{"formula": "monoclinic SSn₂Te (010) surface", "sg": "No. 8", "case": "thickness t = 6.4 Å", "xc": "PBEsol", "average nearest-neighbour interatomic distance [Å]": 2.679, "height difference between the highest and lowest nuclei in the film [Å]": 4.452, "minimum distance between any two atoms [Å]": 2.439}
{"formula": "orthorhombic BFe (001) surface", "sg": "No. 63", "case": "thickness t = 5.9 Å", "xc": "PBEsol", "average nearest-neighbour interatomic distance [Å]": 1.918, "height difference between the highest and lowest nuclei in the film [Å]": 4.351, "minimum distance between any two atoms [Å]": 1.775}
{"formula": "rhombohedral Mg₃O₄Zn (11-20) surface", "sg": "No. 166", "case": "thickness t = 6.0 Å", "xc": "PBE", "average nearest-neighbour interatomic distance [Å]": 2.006, "height difference between the highest and lowest nuclei in the film [Å]": 4.499, "minimum distance between any two atoms [Å]": 1.981}
{"formula": "tetragonal HfNi₂Si₂ (100) surface", "sg": "No. 139", "case": "thickness t = 3.7 Å", "xc": "PBEsol", "average nearest-neighbour interatomic distance [Å]": 2.310, "height difference between the highest and lowest nuclei in the film [Å]": 2.377, "minimum distance between any two atoms [Å]": 2.217}